DFT results

compound	symmetry	case	theory	remark	result
indium gallium oxide (amorphous, 1 In per 1 Ga)	-	In atom (bonded to 5 O at 2.10 to 2.24 Å), pristine structure from quench run 4	HSE06 on r²SCAN geometries	such values missed their lab check, which had only other elements; a learned potential made the glass	¹¹⁵In quadrupolar coupling constant C_Q 252 MHz
reconstructed, initially clean β-Si3N4(0001) slab with 3 Cl substituted for each of 2.0 N atoms per nm²	-	reaction N(surface) + 3/2 Cl2(g) → 3 Cl(surface) + 1/2 N2(g), 1.50 nm² surface cell	RPBE//r²SCAN+rVV10	not checked against measurements; a rebuilt layer, which a real surface needn't reach; its edge-sharing tetrahedra may be unusually reactive	coverage-averaged reaction energy, 0 → this coverage -8.09 eV
amorphous In-Ga-Zn oxide (In:Ga:Zn = 2:1:2)	-	In atom (neighbours O at 2.08, 2.12, 2.16, 2.16 and 2.22 Å; nearest metal Zn at 3.03 Å; 3.17 Å from the defect) at interstitial H (charge 0; as H on metal; nearest metals Zn at 1.7 Å, In at 2.0 Å, Zn at 3.1 Å, In at 3.2 Å and Ga at 3.3 Å)	HSE06 on r²SCAN geometries	a learned potential made the glass; the structure isn't a minimum in HSE06; this form is never the stable one in HSE06	s-orbital spin population in the atom's PAW sphere -0.002 electrons; atomic p spin population (PAW sphere) -0.002 electrons; net spin of d character in the atom's projector augmented-wave sphere 0.000 electrons
O-atom transfer WOCl4(g) + CO(g) → WCl4(g) + CO2(g)	-	-	r²SCAN-D4//ωB97X-D3(BJ)	the same calculation in ωB97M-V missed its lab check on activation energies; a far lower saddle may exist; strong spin-orbit coupling is left out	H(TS) − H(separated reactants) at 298 K on the triplet (S = 1) surface 312.1 kJ mol⁻¹
intermediate in the aqueous cleavage of the Ge-Te bond of GeH2(OH)-TeGeH3 (a cluster model of GeTe) by acid hydrolysis with H3O⁺	-	3 further explicit waters, etchant at 1 mol/L, direct path with no adduct; at this point: with the bond whole	ωB97M-V/SMD//B3LYP-D4	-	WBI(Ge–Te_leaving) 0.85; IAO charge on the central Ge atom 0.84 e; charge of the departing Te atom in the intrinsic atomic orbital basis 0.42 e
non-crystalline AlN	-	one H2 molecule, guest in the most stable position of one cell, its centre 2.25 Å from the nearest atom of the empty glass, nearest guest–host pair H–N at 2.01 Å	PBE0-D3(BJ) on r²SCAN+rVV10 geometries	not checked against measurements; a learned potential made the glass; for the intact gas, which may also react with the glass	insertion energy (from the gas phase, negative when bound) 0.40 eV
unsupported 6-cation-layer HfO2 (001) slab cleaved from the monoclinic P21/c phase	-	εxx = εyy = +1.5%, clean slab	one-shot HSE06 on r²SCAN+rVV10 orbitals and geometries	not checked against measurements	surface energy per unit area (mean of both faces, relative to the equally strained crystal) 1.65 J m⁻²; relative energy (unstrained monoclinic P21/c bulk taken as zero) 488.0 meV per cation; energy of the equally strained parent crystal relative to the unstrained bulk monoclinic (P21/c) phase 21.3 meV per cation
indium gallium oxide (amorphous, 3 In per 1 Ga)	-	O atom (bonded to 3 In and 1 Ga at 1.87 to 2.32 Å), pristine structure from quench run 4	HSE06 on r²SCAN geometries	such values missed their lab check; a learned potential made the glass	¹⁷O quadrupole coupling constant (C_Q) 2.16 MHz
gaseous TeMe	-	name: methyltellurium	ωB97X-D3(BJ)	-	Hirshfeld charge on Te 0.02 e; Hirshfeld charge on the CH₃ ligand -0.02 e; Hirshfeld spin population on the Te atom 0.95; Hirshfeld spin on the Me ligand 0.05
amorphous In2O3	-	In atom (neighbours O at 2.09, 2.12, 2.14, 2.17 and 2.20 Å; nearest metal In at 3.09 Å; 2.15 Å from the defect) at an O vacancy (charge +2; the missing O was bonded to 3 In; nearest metals In at 2.2 Å, In at 2.6 Å, In at 2.7 Å, In at 3.4 Å and In at 3.7 Å)	LAK ΔSCF on r²SCAN geometries	not checked against measurements; a learned potential made the glass; includes a lasting rearrangement of the glass; without the cell's charged background, about 0.2 eV higher per unit of positive charge	In 3d binding energy relative to the average for indium in the defect-free film 0.71 eV
As2Se3	C2/m	Al at an interstitial site (Al_i), chemical potentials referenced to the elemental phases	rev-vdW-DF2 with HSE06 band edges	a lower state may be missing; not checked against measurements	formation energy with the Fermi level at midgap -0.85 eV; equilibrium charge state for a mid-gap Fermi level 1 e
low-density non-crystalline InGaZnO4 (mass density 5.24 g/cm³)	-	H atom (of a hydroxyl; nearest O at 0.968 and 2.16 Å; its O has Ga at 2.09 Å (which has 5 O), Ga at 2.10 Å (5 O), Zn at 2.15 Å (4 O)) at interstitial H (charge +1; as a hydroxyl; nearest metals Ga at 2.4 Å, Ga at 2.5 Å, Ga at 2.5 Å, Ga at 2.6 Å and Zn at 2.8 Å)	LAK on r²SCAN geometries	such values missed their lab check, which had only other elements; a learned potential made the glass	²H NMR quadrupolar coupling parameter C_Q 0.287 MHz; ηQ 0.08